[rSCAN] CsLaGe₂O₆ (P4/mmm, no. 123), on the lattice of CsLaSn2O6: density of states N(E) averaged over approximately E_F ± 0.2 eV = 0.207 states/eV per atom
[vdW-DF-C09] epsilon-Ag₃Sn (Pmmn, no. 59), -2% biaxial strain in the (100) plane: density of states N(E) averaged over approximately E_F ± 0.2 eV = 0.265 states/eV per atom
[PBEsol] TiNi₅Cu₂ (I4/mmm, no. 139), -1.6% biaxial strain in the (001) plane (remark: doubtful: the average over energy may be far from the value at the Fermi level itself, and can even change the other way): density of states N(E) averaged over approximately E_F ± 0.2 eV = 0.736 states/eV per atom
[r2SCAN+D3(BJ)] CdAsI (P2₁/m, no. 11), -1.5% biaxial strain in the (001) plane: density of states N(E) averaged over approximately E_F ± 0.2 eV = 0.167 states/eV per atom, energy relative to the unstrained structure = 2.207 meV/atom, average in-plane normal stress (+ tensile, − compressive) = -0.722 GPa
[PBEsol] RuCu₄Au₄ (I4/mmm, no. 139), on the lattice of RuCu4Ni4: density of states N(E) averaged over approximately E_F ± 0.2 eV = 0.691 states/eV per atom
[SCAN] Zr3SSe3Te2 (P3m1), +1.2% biaxial strain in the (0001) plane: density of states N(E) averaged over approximately E_F ± 0.2 eV = 0.159 states/eV per atom
[r²SCAN] Sc₂Pb (P4/nmm, no. 129): density of states N(E) averaged over approximately E_F ± 0.2 eV = 0.590 states/eV per atom
[r²SCAN] Zr₂WRu₃Si₃ (Amm2, no. 38): density of states N(E) averaged over approximately E_F ± 0.2 eV = 0.541 states/eV per atom
[r²SCAN] Ca₄Ag₃Ge (R3̄m, no. 166), at 1.5 GPa: density of states N(E) averaged over approximately E_F ± 0.2 eV = 0.410 states/eV per atom
[vdW-DF-cx] Mg₃RuPd₂Pb₃ (P6̄2m, no. 189): density of states N(E) averaged over approximately E_F ± 0.2 eV = 0.482 states/eV per atom
[LAK] ScPd₆Sb (P4/mmm, no. 123): density of states N(E) averaged over approximately E_F ± 0.2 eV = 0.354 states/eV per atom
[PBEsol] V7Co (I4/mmm): density of states N(E) averaged over approximately E_F ± 0.2 eV = 0.880 states/eV per atom, G_VRH = 70.27 GPa, polycrystalline Young's modulus (Hill) = 189.8 GPa, c11 = 296.4 GPa, c12 = 191.5 GPa, c13 = 146.0 GPa
[HISS+SOC] YPdAl5 (P4/mmm), -1% uniaxial strain along [100]: density of states N(E) averaged over approximately E_F ± 0.2 eV = 0.255 states/eV per atom
[PBEsol+SOC] CmPt2 (Fd-3m), at 12 GPa: density of states N(E) averaged over approximately E_F ± 0.2 eV = 0.461 states/eV per atom, maximum spin magnetic moment on a single atom = 6.356 μ_B, magnitude of the largest atomic orbital magnetic moment = 0.131 μ_B
[OFR2] V5Ge (P-62m), on the lattice of Ti5Ge: density of states N(E) averaged over approximately E_F ± 0.2 eV = 1.695 states/eV per atom
[r²SCAN] HfCuCd (P6̄2m, no. 189): density of states N(E) averaged over approximately E_F ± 0.2 eV = 0.615 states/eV per atom